DFT results

LDA gives ordered CsSnBr2Cl0.5I0.5 (Amm2) a highest zone-center phonon frequency of the computed cell of 171.6 cm^-1.
PBEsol gives YPb2 (P2_1/m) a highest zone-center phonon frequency of the computed cell of 152.6 cm^-1.
PET-MAD-S 1.6+D3(BJ) (machine-learned potential) gives WSSe (Cm) a highest zone-center phonon frequency of the computed cell of 401.8 cm^-1.
PET-OMat-S+D3(BJ) (machine-learned potential) predicts that MnZn3Te4 (P-42m) (+1.6% biaxial strain in the (110) plane, other dimensions held) has a highest zone-center phonon frequency of the computed cell of 206.9 cm^-1, an E(ε) − E(0) of 5.187 meV atom⁻¹ and an average in-plane normal stress (+ tensile, − compressive) of 1.707 GPa.
r2SCAN gives CsK3Au2Bi2 (Pm) a highest zone-center phonon frequency of the computed cell of 149.6 cm^-1.
PET-OMat-S (machine-learned potential) gives SnTe (P6_3/mmc) a highest zone-center phonon frequency of the computed cell of 125.8 cm^-1.
PBEsol predicts that GaIn3BAs5 (Cm) has a highest zone-center phonon frequency of the computed cell of 591.2 cm^-1 and an enthalpy of mixing ΔH_mix from the Cm end members GaB4As5 and GaIn4As5 of 93.17 meV atom⁻¹.
HSE06 gives SrCaSn (Pnma) a highest zone-center phonon frequency of the computed cell of 188.8 cm^-1.
PBEsol predicts that GdSiO (C2/m) ([11-20] axis strained by +2%, remaining dimensions unchanged) has a highest zone-center phonon frequency of the computed cell of 475.6 cm^-1, a highest spin magnetic moment among all atomic sites of 6.804 Bohr magnetons, an E(ε) − E(0) of 4.257 meV atom⁻¹ and a uniaxial stress σ (positive in tension) of 3.867 GPa.
r2SCAN predicts that ordered MgTe0.25Se0.75 (P6_3mc) has a highest zone-center phonon frequency of the computed cell of 302.5 cm^-1 and an enthalpy of mixing ΔH_mix from the P63mc end members MgTe and MgSe of 10.92 meV atom⁻¹.
PET-OMat-S (machine-learned potential) gives MnAl2Te4 (I-42m) (under +2.25% shear between [001] and [110]) a highest zone-center phonon frequency of the computed cell of 354.8 cm^-1, an E(ε) − E(0) of 0.878 meV atom⁻¹ and a shear stress τ of 0.393 GPa.
PBEsol gives SrLaLiSSe2 (Cmcm) a highest zone-center phonon frequency of the computed cell of 418.6 cm^-1.